Calculations on the band of the bend of CH bonded to two C and Hf (mixed with the C-C stretch of CH bonded to two C and Hf; the 2nd highest in wavenumber of 5 such; 2 modes per cell) at the reacting site before the step O-Hf(C5H5)(OH)2* + H2O → O-Hf(OH)3* + CpH (earlier: HfCp(NMe2)3 binds at O-H and loses NMe2 as HNMe2, then H2O replaces the grafted group's NMe2 with OH, releasing HNMe2 (twice)) on (101) surface of α-cristobalite SiO2 with 4.9 Q³ silanols/nm² (1.6 nm² cell) with rev-vdW-DF2 (remark: such values missed their lab check in r2SCAN+rVV10) yield an intensity-weighted average harmonic wavenumber of 1053 cm^-1.